* MoCaF6 (No. 225): LAK average DOS within approximately ±0.2 eV of the Fermi level 0.933 states/eV per atom, spin polarization around the Fermi energy 100 %, largest on-site spin moment 1.764 μB
* Sn2Nb5V (No. 115), biaxially strained by +1.6% in the (100) plane: PET-OMat-S (machine-learned potential) volume per atom 18.8 Å³ per atom